{"formula": "iron germanide Fe3Ge", "sg": "Pm-3m", "xc": "DFT-PBE", "computed energy gap [eV]": 0.00}